Calculations on an ordered monolayer of the aminosilane C16H21NSi (O-H* + R-SiMe2(NMe2) → O-SiMe2R* + HNMe2, R = biphenyl-4-yl) on α-SiO$_2$(0001) (quartz) bearing 9.7 geminal Si-OH groups per nm² (surface density 3.25 molecules per nm², 2 in each cell) with r2SCAN+rVV10 on rev-vdW-DF2 geometries (remark: not checked against measurements) yield a reaction energy per molecule (from the uncoated surface and the gas, negative if favourable) of -0.56 eV. Calculations on 1L-WSe$_2$ on polar 1L-Ga$_2$Se$_3$ (α-In$_2$Se$_3$ type) (2×2 overlayer on a (√3×√3)R30° polar substrate strained to fit, tetrahedral side up, substrate P↑ (toward WSe$_2$)) with rev-vdW-DF2 with spin-orbit coupling (remark: not checked against measurements) yield a valence band offset (WSe2's edge minus the polar layer's) of 0.014 eV and a valence band edge of WSe2 relative to the vacuum below the polar layer of -6.150 eV. Calculations on wz-GaN with a cation-site Y concentration of 8.33% ((0001)-oriented film at +2% biaxial strain, single Ga$_{44}$Y$_4$N$_{48}$ special quasirandom structure, monodomain) with DFT-LDA (remark: the same calculation in r2SCAN+rVV10 missed its lab check) yield a piezoelectric constant d33,f of a clamped film (along its normal) of 4.88 pm/V. Calculations on RhH* + * → Rh* + H* on Rh(111), with * a surface site with rev-vdW-DF2 (remark: this method missed its lab check) yield an activation barrier from the adsorbed reactant of 0.23 eV. Calculations on an O atom (bonded to 3 In and 1 Zn; 2.66 Å from the defect) at an O vacancy (charge 0; the missing O was bonded to 3 In; nearest metals In at 1.8 Å, In at 2.3 Å, In at 2.3 Å, Ga at 3.6 Å and Zn at 3.6 Å) in low-density amorphous InGaZnO$_4$ (5.53 g/cm³) with DFT (r2SCAN) (remark: not checked against measurements; a learned potential made the glass; with the core hole its sign may differ) yield an initial-state O 1s binding-energy shift (relative to its element's mean in the defect-free film) of -0.16 eV and an initial-state O 1s binding-energy shift (relative to the same atom without the defect) of 0.13 eV. Calculations on H$_3$O⁺-assisted hydrolytic Si–C bond rupture in aqueous medium (Si(OH)$_3$-CH$_2$SiH$_3$ cluster for SiC or SiCO) (with 2 extra water molecules treated explicitly, 1 mol L⁻¹ etchant, via a dissociative pathway) with LC-ωPBE-D3(BJ)/SMD//B3LYP-D4 (remark: this method missed its lab check; probably too high, as the hydronium must stay beside the bond) yield a Gibbs energy barrier at 25 °C (largest rise from the reactants or any minimum reached first) of 150.8 kJ/mol and a log10 of the Eyring rate per bond in s⁻¹ (25 °C, 1 mol/L of etchant) of -13.6. With PBEsol ΔSCF on r2SCAN+rVV10 geometries, we obtain for an F atom (bonded to C; one of 6 alike) of gaseous (hexafluoroacetylacetonato)(vinyltrimethylsilane)copper (Cu(hfac)(vtms)) (isolated molecule) (remark: its lab check passed, but lacked some of these elements) a core-level F 1s binding energy (from the vacuum level, calibrated to one measured line) of 693.84 eV and a core-level F 1s binding-energy shift (relative to F bonded to H in gaseous HF) of -0.47 eV. With r2SCAN-D4//ωB97X-D3(BJ), we obtain for the gas-phase dissociative electron attachment e⁻ + Si(NH2)(NMe2) → Si(NMe2) + NH2⁻ (remark: not checked against measurements) a thermochemical threshold energy at 0 K of 3.44 eV. With RPBE//r2SCAN+rVV10, we obtain for the removal of one surface atom as ZrCl4(g) on m-ZrO$_2$(-111), clean before modification, with 1.5 O nm⁻² converted to 2 Cl each (1.33 nm² slab cell) (remark: not checked against measurements; an upper bound) a removal energy (at the easiest site found, with any ligands taken from the surface) of 4.37 eV. Calculations on intact adsorbed TaCl5 on bare Ir(111) (coverage 0.98 per nm²) with r2SCAN on r2SCAN+rVV10 geometries yield a work function with the adsorbate of 5.66 eV. With ωB97M-V/C-PCM//B3LYP-D4, we obtain for hydrolytic B-O cleavage of B(OH)$_2$-OSi(OH)$_3$ (a cluster representing borosilicate glass) by aqueous acid (H$_3$O⁺) (1 further explicit water, etchant at 1 mol/L, associative path) (remark: this method missed its lab check; with so few waters the separated reactants lie too high, so the etchant seems too reactive) a Gibbs energy barrier at 25 °C (largest rise from the reactants or any minimum reached first) of 69.2 kJ/mol and a log10 of the Eyring rate per bond in s⁻¹ (25 °C, 1 mol/L of etchant) of 0.7. With scalar-relativistic LDA, we obtain for an isolated pair of neutral K and Pd atoms (lowest electronic state found, relative to the separate atoms) (remark: not checked against measurements) an interaction energy (1.2 Å apart) of 44.78 eV, an interaction energy (1.3 Å apart) of 27.85 eV, an interaction energy (1.4 Å apart) of 16.81 eV, an interaction energy (1.5 Å apart) of 9.670 eV, an interaction energy (1.6 Å apart) of 5.124 eV and an interaction energy (1.8 Å apart) of 0.544 eV. With PBEsol ΔSCF on r2SCAN+rVV10 geometries, we obtain for a Br atom (bonded to Ti, and to 2 Cu of the surface; one of 2 alike) of intact adsorbed TiBr4 on adsorbate-free Cu (111) facet (at a coverage of 1.14/nm²) (remark: its lab check passed, but had no case like this) a core-level Br 3d5/2 binding energy (from the Fermi level, calibrated to one measured line) of 69.07 eV. Calculations on an O atom (bonded to 1 In and 2 Zn; to 1 In and 3 Zn without the defect; 3.80 Å from the defect) at interstitial H (charge +1; as a hydroxyl; nearest metals Zn at 2.5 Å, In at 2.5 Å, Zn at 2.8 Å, In at 2.8 Å and Zn at 2.8 Å) in a-InGaZnO (In:Ga:Zn = 1:3:6) with HSE06 on r2SCAN geometries (remark: such values missed their lab check; a learned potential made the glass) yield a quadrupole coupling C_Q of ¹⁷O of 4.82 MHz. With PBEsol at r2SCAN's lattice, we obtain for a B atom occupying a Ga lattice site paired with a Mg atom occupying a Ga lattice site in alpha-GaN (charge -1, C1 symmetry, local vibrational mode: the 3rd highest of 8) (remark: may lie within the host's longitudinal optical band) a harmonic wavenumber of 734 cm-1. Calculations on a Sb atom occupying a Hf lattice site in HfZrO$_4$ (hafnium zirconium oxide) (Pc) (polar orthorhombic phase, Hf and Zr in alternate (001) planes, charge -2, spin 1/2, about C1 symmetry, nucleus: O with 1 Hf at 2.01 Å and 2 Zr at 2.08 to 2.17 Å, 2.17 Å from the atom with the most spin) with r2SCAN on HSE06 geometries (remark: this charge is never the stable one; a lower, rearranged state exists; in a test radical the isotropic part was over 25% off the all-electron value) yield an isotropic ¹⁷O hyperfine coupling a of -5.81 MHz and an axial ¹⁷O hyperfine coupling b (A∥ = a + 2b) of -4.99 MHz. With harmonic transition-state theory on rev-vdW-DF2, we obtain for the reaction CH3CC* → CH2CC* + H* on Al/Sc-terminated Al3Sc(111) (remark: this method missed its lab check on barriers) a log10 of the forward rate constant in s⁻¹ (200 °C) of 4.5, a log10 of the forward rate constant in s⁻¹ (300 °C) of 6.1, a log10 of the forward rate constant in s⁻¹ (400 °C) of 7.2 and a log10 of the backward rate constant in s⁻¹ (300 °C, per site at unit coverages) of 7.5. With ωB97M-V/C-PCM//B3LYP-D4 with no outer waters and a literature proton hydration energy, we obtain for the reaction [Ag(C$_3$H$_4$N$_2$)(H$_2$O)$_2$]⁺ ⇌ [Ag(C$_3$H$_4$N$_2$)(OH)] + H$_2$O + H⁺ in aqueous solution (ligand, in any protonation state: imidazole) (remark: the same calculation in ωB97M-V/SMD missed its lab check) a pKa at 25 °C of 8.9. Calculations on MoCl5 adsorbed on a full inhibitor layer of 1-hexene (bound by BuCHCH2 → C6H11* + ½ H2; 3.4 per nm²), less one molecule per cell, on bare W(110) (1.48 nm² cell, gas at 10 Pa) with transition-state theory on r2SCAN+rVV10 (remark: not checked against measurements; with estimated vibrations) yield a log10 of the equilibrium fractional coverage by the intact molecule, ignoring reactions (400 °C) of 0.0. Calculations on one impact of a neutral 25 eV Ar atom on clean Si$_{0.5}$Ge$_{0.5}$(100) with the p(2×2) buckled-dimer reconstruction (incident along the normal, aimed at a point 0.1 Å from the highest Si atom, on a line that passes 0.10 Å from Si 0.9 Å below the top and 1.97 Å from Ge 3.1 Å below the top, slab at 0 K, depths below the host's highest atom, negative above it) with r2SCAN molecular dynamics (remark: one trajectory, not a mean) yield a kinetic energy of the slab (at 46.7 fs) of 11.64 eV, a kinetic energy of the slab (at 70 fs) of 14.96 eV, a kinetic energy of the slab (at 113.6 fs) of 9.15 eV, a kinetic energy of the slab (at 155.6 fs) of 5.26 eV, a kinetic energy of the slab (at 197.6 fs) of 5.40 eV and a kinetic energy of the slab (at 233.6 fs) of 6.09 eV. Calculations on the reaction [C4H9S]* + Ru(tmm)(CO)3 → [C4H9S]Ru(tmm)(CO)2* + CO (Ru(tmm)(CO)3 = tricarbonyl(trimethylenemethane)ruthenium) at a full inhibitor layer of butanethiol (bound by BuSH + OH* → C4H9S* + H2O; 3.3 per nm²) on amorphous HfO$_2$ with 6.7×10¹⁴ OH/cm² (in-plane cell area 1.19 nm²) with optB88-vdW//r2SCAN+rVV10 (remark: not checked against measurements; one patch of a glass that a learned potential made) yield a reaction energy (from the separated reactants to the adsorbed products) of 0.19 eV and a reaction energy (from the separated reactants to the separated products) of 0.20 eV. Calculations on the gas-phase dissociation AsEt → As + C2H5 with r2SCAN-D4//ωB97X-D3(BJ) (remark: not checked against measurements) yield a bond dissociation energy at 0 K of 2.17 eV. Calculations on an O vacancy in amorphous Ga-Zn oxide (Ga:Zn = 1:1) (mean over sites) with HISS (remark: a learned potential made the glass; not checked against measurements; in r2SCAN it would probably ionise first at most sites; a larger cell would probably lower r2SCAN's barrier at some sites) yield a lowest single-hop barrier (charge 0, the vacancy moves) of 2.02 eV. With RPBE ΔSCF on r2SCAN+rVV10 geometries, we obtain for a surface Ru atom (bonded to H, 6 Al and 4 Ru; level with the adsorbate-free surface's top heavy atom) beside reacted Si(OEt)4 (split into C6H15O3Si (on Al and Ru) and C2H5O (on Al and Ru)) on bare RuAl(110) (coverage 1.00 per nm²) (remark: its lab check passed, but had no case like this; other products may be lower) a core-level Ru 3d5/2 binding-energy shift (relative to the substrate's own line) of -0.23 eV. Calculations on the (111) ESF in BAs (F-43m) with DFT (r2SCAN) (remark: not checked against measurements) yield a fault energy of 37.0 mJ/m² and a fault energy before relaxation of 46.6 mJ/m². Calculations on Si–O bond scission in aqueous Si(OSiH$_3$)(OH)F-OSiH$_3$, a molecular model of SiO$_2$, by H2O with the aid of H$_3$PO$_4$ (3 added explicit waters, c(etchant) = 1 mol/L, along the associative path) with ωB97M-V/SMD//B3LYP-D4 (remark: this method missed its lab check) yield a Gibbs energy of the reactant complex relative to the separated reactants (25 °C) of 18.7 kJ/mol, a Gibbs energy of the first transition state relative to the separated reactants (Si-O forms, 25 °C) of 64.5 kJ/mol, a Gibbs energy of the first intermediate relative to the separated reactants (adduct, 25 °C) of 40.6 kJ/mol, a Gibbs energy of the second transition state relative to the separated reactants (H transfer, 25 °C) of 59.9 kJ/mol, a Gibbs energy of the second intermediate relative to the separated reactants (adduct, 25 °C) of 53.5 kJ/mol and a Gibbs energy of the third intermediate relative to the separated reactants (adduct, 25 °C) of 61.4 kJ/mol. With B2GP-PLYP-D3(BJ)//ωB97X-D3(BJ), we obtain for the gas-phase dissociation OtBu → Me2CO + CH3 (parent molecule: tert-butoxyl radical) (remark: not checked against measurements) a bond dissociation energy at 0 K of -0.02 eV. Calculations on Pt_3 cluster on the clean AlN(10-10) surface (unreacted with the surface) with rev-vdW-DF2 (remark: the same calculation in r2SCAN+rVV10 missed its lab check) yield an energy of the heaped or upright form less the flat-lying form of 0.84 eV. Calculations on interstitial H (H$_{\mathrm{i}}$) diffusion in ZrC (zirconium carbide) (Fm-3m) (without tunneling correction) with PBEsol + harmonic transition-state theory on rescaled r2SCAN geometries and vibrations (remark: not checked against measurements; most of the impurity would be trapped at vacancies, so a measured diffusivity would be lower) yield a log10 of the diffusivity in m²/s (100 °C) of -12.3, a log10 of the diffusivity in m²/s (400 °C) of -9.9, a log10 of the diffusivity in m²/s (800 °C) of -8.8, an activation energy of diffusion (Arrhenius slope at 400 °C) of 0.41 eV and a log10 of the diffusion prefactor D0 in m²/s (400 °C) of -6.9. With DFT (r2SCAN), we obtain for zinc on a ruthenium site at a coherent twin boundary (CTB) on (10-11) in Ru (P6$_3$/mmc) (remark: not checked against measurements) a segregation energy (on the tighter site in the fault plane, negative if bound) of -0.398 eV. Calculations on a Ga atom (neighbours O at 1.81, 1.83 and 1.90 Å; nearest metal Ga at 2.88 Å; 1.77 Å from the defect) with the most spin in its sphere at an O vacancy (charge +1; the missing O was bonded to 1 In and 2 Ga; nearest metals Ga at 1.8 Å, Ga at 1.9 Å, In at 2.3 Å, In at 3.5 Å and Ga at 3.6 Å) in amorphous oxide of In and Ga in the atomic ratio 1:1 with HSE06 on r2SCAN geometries (remark: not checked against measurements; a learned potential made the glass; this method's Ga and In couplings were 30 to 70% too small in two measured radicals; the isotropic part lacks core polarization; this form is never the stable one in HSE06) yield an isotropic ⁶⁹Ga hyperfine coupling of 1075 MHz, a principal ⁶⁹Ga hyperfine value (smallest in size) of 1016 MHz, a principal ⁶⁹Ga hyperfine value (middle in size) of 1021 MHz and a principal ⁶⁹Ga hyperfine value (largest in size) of 1187 MHz. With B3LYP-D4/C-PCM, we obtain for the first transition state in the aqueous cleavage of the Si-H bond of Si(OSiH3)(SiH3)2-H (a cluster model of silicon's native oxide) by HF (3 further explicit waters, etchant at 1 mol/L, associative path; at this point: Si-F forms and 2 H transfers) a Si-H distance (bond to the leaving group) of 1.480 Å, a magnitude of the imaginary frequency of 505 cm-1, a Si-F distance (forming bond) of 2.025 Å and an angle between the forming bond and the bond to the leaving group of 82 degrees.